Simulation summary

Crystal, Symmetry, Theory, Result
(H3O)I, #160, HSE06, calculated lowest direct bandgap 4.91 eV
Rb2LiAlSb2, Ibam, PBE, magnetic moment 0.0 μ_B/atom
CaBe2Ge2-type LaIr2Si2, -, r2SCAN, shear modulus 69 GPa; Young's modulus E 184 GPa
Rb2LiGaF6, #225, r2SCAN+rVV10, density 4.53 g/cm³; energy above the lowest-energy combination of other phases 6 meV atom⁻¹; atomization energy per atom 4.30 eV/atom
CaFe2PtO6, Pbca, r2SCAN, magnetic moment 0.0 μ_B/atom
TlFe4S4, I4/mmm, r2SCAN+rVV10, density 5.56 g/cm³; energy above the lowest-energy combination of other phases 47 meV atom⁻¹; atomization energy per atom 4.27 eV/atom; electronic density of states at the Fermi level N(E_F) 0.59 per eV per atom
NaLi3(SO4)2, P-3, HSE06, formation energy per atom -1.9 eV/atom
Sc3AlN, #221, r2SCAN, density 3.42 g/cm³; atomization energy per atom 5.29 eV/atom; electronic density of states at the Fermi level N(E_F) 0.48 per eV per atom
NiCoO2, #166, PBE, volume 10 Å3/atom
Ca16Pd3SnO24, #10, r2SCAN, volume 14 Å3/atom
K2Al2As2O7, Cm, r2SCAN+rVV10, shear modulus 17 GPa; Young's modulus E 43 GPa
Li2PtP, #194, r2SCAN, density 6.75 g/cm³; atomization energy per atom 3.87 eV/atom; electronic density of states at the Fermi level N(E_F) 0.25 per eV per atom